Relaxed structures from a DFT study of the bcc Mo(110) / 4 atomic planes of CsCl-type NiAl(110) / bcc Mo(110) junction

They can include metastable forms and reference structures, such as a clean host or a free molecule. Learned potentials proposed many of the starting structures, and made any amorphous part.

The stack (Al16Mo60Ni16), relaxed in r2SCAN under constraints:
92
Lattice="5.5474 0 0 0 7.8452 0 0 0 42" pbc="T T F"
Mo 0.925 1.308 6.5
Mo 3.698 1.308 6.5
Mo 0 3.923 6.5
Mo 2.774 3.923 6.5
Mo 1.849 6.538 6.5
Mo 4.623 6.538 6.5
Mo 0 0 8.695
Mo 2.774 0 8.695
Mo 1.849 2.615 8.695
Mo 4.623 2.615 8.695
Mo 0.925 5.23 8.695
Mo 3.698 5.23 8.695
Mo 0.921 1.309 10.899
Mo 3.695 1.309 10.899
Mo 0 3.923 10.894
Mo 2.774 3.923 10.894
Mo 1.853 6.538 10.898
Mo 4.627 6.538 10.898
Mo 0 0.001 13.082
Mo 2.774 0.001 13.082
Mo 1.847 2.612 13.092
Mo 4.621 2.612 13.092
Mo 0.927 5.235 13.09
Mo 3.701 5.235 13.09
Mo 1.795 6.509 15.249
Mo 4.568 6.509 15.249
Mo 0.983 1.337 15.254
Mo 3.757 1.337 15.254
Mo 0 3.926 15.272
Mo 2.773 3.926 15.272
Ni 2.728 1.979 17.54
Ni 5.502 1.979 17.54
Ni 0.046 5.847 17.536
Ni 2.82 5.847 17.536
Al 1.387 3.91 17.587
Al 4.16 3.91 17.587
Al 1.388 7.837 17.564
Al 4.162 7.837 17.564
Al 1.376 1.941 19.628
Al 4.149 1.941 19.628
Ni -0.001 3.91 19.643
Ni 2.773 3.91 19.643
Al 1.4 5.868 19.613
Al 4.174 5.868 19.613
Ni 0.003 7.823 19.615
Ni 2.777 7.823 19.615
Ni 2.773 1.934 21.708
Ni 5.547 1.934 21.708
Al 1.376 3.889 21.71
Al 4.15 3.889 21.71
Ni 0.003 5.847 21.68
Ni 2.777 5.847 21.68
Al 1.4 7.816 21.695
Al 4.174 7.816 21.695
Al 1.389 5.847 23.736
Al 4.163 5.847 23.736
Al 1.388 1.92 23.759
Al 4.162 1.92 23.759
Ni 2.73 3.91 23.787
Ni 5.504 3.91 23.787
Ni 0.048 7.779 23.783
Ni 2.822 7.779 23.783
Mo 1.791 0.573 26.069
Mo 4.565 0.573 26.069
Mo 0.98 3.246 26.074
Mo 3.753 3.246 26.074
Mo 0.002 5.829 26.051
Mo 2.775 5.829 26.051
Mo 0.001 1.908 28.242
Mo 2.775 1.908 28.242
Mo 1.848 4.519 28.233
Mo 4.621 4.52 28.233
Mo 0.928 7.143 28.232
Mo 3.702 7.143 28.232
Mo 1.854 0.599 30.426
Mo 4.628 0.599 30.426
Mo 0.923 3.216 30.427
Mo 3.697 3.216 30.427
Mo 0.002 5.831 30.431
Mo 2.775 5.831 30.431
Mo 0.003 1.908 32.631
Mo 2.777 1.908 32.631
Mo 1.852 4.523 32.631
Mo 4.626 4.523 32.631
Mo 0.927 7.138 32.631
Mo 3.701 7.138 32.631
Mo 1.852 0.6 34.826
Mo 4.626 0.6 34.826
Mo 0.927 3.215 34.826
Mo 3.701 3.215 34.826
Mo 0.003 5.831 34.826
Mo 2.777 5.831 34.826

The stack (Al16Mo60Ni16), relaxed in r2SCAN under constraints:
92
Lattice="5.5474 0 0 0 7.8452 0 0 0 42" pbc="T T F"
Mo 0.925 1.308 6.5
Mo 3.698 1.308 6.5
Mo 0 3.923 6.5
Mo 2.774 3.923 6.5
Mo 1.849 6.538 6.5
Mo 4.623 6.538 6.5
Mo 0 0 8.695
Mo 2.774 0 8.695
Mo 1.849 2.615 8.695
Mo 4.623 2.615 8.695
Mo 0.925 5.23 8.695
Mo 3.698 5.23 8.695
Mo 0.92 1.309 10.899
Mo 3.694 1.309 10.899
Mo 2.773 3.924 10.895
Mo 5.547 3.924 10.895
Mo 1.851 6.537 10.899
Mo 4.625 6.537 10.899
Mo 1.847 2.611 13.091
Mo 4.62 2.611 13.091
Mo 0.927 5.234 13.094
Mo 3.701 5.234 13.094
Mo 2.773 7.844 13.083
Mo 5.546 7.844 13.083
Mo 0.977 1.338 15.249
Mo 3.751 1.338 15.249
Mo 0.005 3.922 15.276
Mo 2.779 3.922 15.276
Mo 1.788 6.51 15.26
Mo 4.562 6.51 15.26
Ni 2.744 2.018 17.54
Ni 5.517 2.018 17.54
Ni 0.06 5.886 17.546
Ni 2.834 5.886 17.546
Al 1.406 0.027 17.568
Al 4.18 0.027 17.568
Al 1.4 3.956 17.592
Al 4.174 3.956 17.592
Ni 0.014 0.043 19.619
Ni 2.788 0.043 19.619
Al 1.391 1.998 19.617
Al 4.164 1.998 19.617
Ni 0.016 3.956 19.647
Ni 2.79 3.956 19.647
Al 1.414 5.925 19.634
Al 4.188 5.925 19.634
Al 1.391 0.051 21.699
Al 4.165 0.051 21.699
Ni 0.015 2.021 21.685
Ni 2.789 2.021 21.685
Al 1.414 3.978 21.714
Al 4.188 3.978 21.714
Ni 0.016 5.932 21.715
Ni 2.79 5.932 21.715
Al 1.407 2.021 23.74
Al 4.181 2.021 23.74
Ni 2.745 0.091 23.787
Ni 5.519 0.091 23.787
Ni 0.061 3.96 23.79
Ni 2.834 3.96 23.79
Al 1.394 5.951 23.765
Al 4.168 5.951 23.765
Mo 0.037 2.073 26.057
Mo 2.81 2.073 26.057
Mo 1.846 4.656 26.086
Mo 4.619 4.656 26.086
Mo 1.035 7.329 26.071
Mo 3.808 7.329 26.071
Mo 1.893 0.76 28.239
Mo 4.667 0.76 28.239
Mo 0.975 3.383 28.243
Mo 3.749 3.383 28.243
Mo 0.049 5.996 28.249
Mo 2.822 5.996 28.249
Mo 0.048 2.07 30.438
Mo 2.822 2.07 30.438
Mo 1.9 4.686 30.434
Mo 4.674 4.686 30.434
Mo 0.969 7.303 30.433
Mo 3.742 7.303 30.433
Mo 1.897 0.762 32.638
Mo 4.671 0.762 32.638
Mo 0.973 3.377 32.638
Mo 3.746 3.377 32.638
Mo 0.048 5.992 32.638
Mo 2.822 5.992 32.638
Mo 0.048 2.07 34.833
Mo 2.822 2.07 34.833
Mo 1.897 4.685 34.833
Mo 4.671 4.685 34.833
Mo 0.973 7.3 34.833
Mo 3.746 7.3 34.833

The stack (Al16Mo60Ni16), relaxed in r2SCAN under constraints:
92
Lattice="5.5474 0 0 0 7.8452 0 0 0 42" pbc="T T F"
Mo 0.465 0.666 6.5
Mo 3.239 0.666 6.5
Mo 2.315 3.281 6.5
Mo 5.088 3.281 6.5
Mo 1.39 5.896 6.5
Mo 4.164 5.896 6.5
Mo 1.39 1.973 8.695
Mo 4.164 1.973 8.695
Mo 0.465 4.589 8.695
Mo 3.239 4.589 8.695
Mo 2.315 7.204 8.695
Mo 5.088 7.204 8.695
Mo 0.469 0.666 10.898
Mo 3.242 0.666 10.898
Mo 2.311 3.283 10.899
Mo 5.085 3.283 10.899
Mo 1.39 5.895 10.894
Mo 4.164 5.895 10.894
Mo 1.391 1.974 13.082
Mo 4.164 1.974 13.082
Mo 0.463 4.583 13.093
Mo 3.236 4.583 13.093
Mo 2.317 7.207 13.089
Mo 5.091 7.207 13.089
Mo 0.416 0.635 15.244
Mo 3.189 0.635 15.244
Mo 2.376 3.308 15.26
Mo 5.149 3.308 15.26
Mo 1.377 5.896 15.272
Mo 4.151 5.896 15.272
Ni 1.308 3.907 17.541
Ni 4.082 3.907 17.541
Ni 1.398 7.775 17.538
Ni 4.172 7.775 17.538
Al 2.728 1.921 17.564
Al 5.502 1.921 17.564
Al 2.744 5.835 17.586
Al 5.518 5.835 17.586
Ni 1.353 1.9 19.615
Ni 4.126 1.9 19.615
Al 2.728 3.864 19.629
Al 5.501 3.864 19.629
Ni 1.352 5.835 19.643
Ni 4.126 5.835 19.643
Al 2.751 7.791 19.612
Al 5.525 7.791 19.612
Al 2.75 1.882 21.694
Al 5.524 1.882 21.694
Ni 1.351 3.846 21.708
Ni 4.125 3.846 21.708
Al 2.727 5.8 21.711
Al 5.501 5.8 21.711
Ni 1.352 7.756 21.68
Ni 4.126 7.756 21.68
Al 2.734 7.755 23.737
Al 5.507 7.755 23.737
Ni 1.396 1.838 23.781
Ni 4.17 1.838 23.781
Al 2.749 3.824 23.759
Al 5.523 3.824 23.759
Ni 1.306 5.816 23.786
Ni 4.08 5.816 23.786
Mo 0.33 2.437 26.063
Mo 3.103 2.437 26.063
Mo 2.289 5.11 26.079
Mo 5.063 5.11 26.079
Mo 1.327 7.694 26.052
Mo 4.101 7.694 26.052
Mo 2.243 1.161 28.23
Mo 5.017 1.161 28.23
Mo 1.315 3.77 28.241
Mo 4.089 3.77 28.241
Mo 0.389 6.383 28.235
Mo 3.163 6.383 28.235
Mo 0.395 2.462 30.426
Mo 3.169 2.462 30.426
Mo 2.237 5.079 30.427
Mo 5.011 5.079 30.427
Mo 1.316 7.694 30.431
Mo 4.09 7.694 30.431
Mo 2.241 1.156 32.631
Mo 5.015 1.156 32.631
Mo 1.316 3.771 32.631
Mo 4.09 3.771 32.631
Mo 0.392 6.386 32.631
Mo 3.166 6.386 32.631
Mo 0.392 2.463 34.826
Mo 3.166 2.463 34.826
Mo 2.241 5.078 34.826
Mo 5.015 5.078 34.826
Mo 1.316 7.693 34.826
Mo 4.09 7.693 34.826

One of the parted halves (Al16Mo30Ni16), relaxed in r2SCAN with the first 12 atoms held:
62
Lattice="5.5474 0 0 0 7.8452 0 0 0 42" pbc="T T F"
Mo 0.465 0.666 6.5
Mo 3.239 0.666 6.5
Mo 2.315 3.281 6.5
Mo 5.088 3.281 6.5
Mo 1.39 5.896 6.5
Mo 4.164 5.896 6.5
Mo 1.39 1.973 8.695
Mo 4.164 1.973 8.695
Mo 0.465 4.589 8.695
Mo 3.239 4.589 8.695
Mo 2.315 7.204 8.695
Mo 5.088 7.204 8.695
Mo 0.468 0.664 10.899
Mo 3.242 0.664 10.899
Mo 2.312 3.28 10.9
Mo 5.085 3.28 10.899
Mo 1.39 5.894 10.894
Mo 4.163 5.894 10.895
Mo 1.39 1.971 13.085
Mo 4.163 1.971 13.086
Mo 0.461 4.582 13.092
Mo 3.235 4.582 13.092
Mo 2.317 7.204 13.09
Mo 5.091 7.205 13.09
Mo 0.408 0.631 15.252
Mo 3.181 0.631 15.252
Mo 2.375 3.308 15.259
Mo 5.148 3.306 15.258
Mo 1.384 5.892 15.271
Mo 4.158 5.892 15.27
Ni 1.329 3.937 17.544
Ni 4.103 3.937 17.544
Ni 1.418 7.801 17.543
Ni 4.193 7.801 17.543
Al 2.756 1.947 17.567
Al 5.529 1.947 17.567
Al 2.763 5.867 17.588
Al 5.537 5.867 17.588
Ni 1.373 1.939 19.625
Ni 4.147 1.939 19.625
Al 2.749 3.898 19.619
Al 5.522 3.898 19.619
Al 2.772 7.826 19.619
Al 5.546 7.826 19.619
Ni 1.374 5.863 19.664
Ni 4.148 5.863 19.664
Al 2.76 1.933 21.681
Al 5.534 1.933 21.681
Ni 1.372 3.9 21.679
Ni 4.146 3.9 21.679
Al 2.76 5.855 21.717
Al 5.534 5.855 21.717
Ni 1.375 7.81 21.68
Ni 4.149 7.81 21.679
Ni 1.373 1.93 23.628
Ni 4.147 1.93 23.628
Ni 1.374 5.853 23.662
Ni 4.147 5.853 23.662
Al 2.76 3.89 23.882
Al 5.534 3.889 23.882
Al 2.761 7.817 23.883
Al 5.535 7.817 23.884

One of the parted halves (Mo30), relaxed in r2SCAN with the first 12 atoms held:
30
Lattice="5.5474 0 0 0 7.8452 0 0 0 42" pbc="T T F"
Mo 2.241 1.156 32.631
Mo 5.015 1.156 32.631
Mo 1.316 3.771 32.631
Mo 4.09 3.771 32.631
Mo 0.392 6.386 32.631
Mo 3.166 6.386 32.631
Mo 0.392 2.463 34.826
Mo 3.166 2.463 34.826
Mo 2.241 5.078 34.826
Mo 5.015 5.078 34.826
Mo 1.316 7.693 34.826
Mo 4.09 7.693 34.826
Mo 0.392 2.462 26.145
Mo 3.165 2.465 26.144
Mo 2.242 5.078 26.145
Mo 5.013 5.079 26.145
Mo 1.317 7.694 26.145
Mo 4.09 7.692 26.144
Mo 2.242 1.156 28.215
Mo 5.014 1.156 28.215
Mo 1.316 3.771 28.215
Mo 4.09 3.771 28.215
Mo 0.392 6.386 28.215
Mo 3.165 6.386 28.215
Mo 0.392 2.463 30.431
Mo 3.166 2.464 30.431
Mo 2.24 5.078 30.431
Mo 5.015 5.079 30.431
Mo 1.317 7.695 30.431
Mo 4.09 7.693 30.431
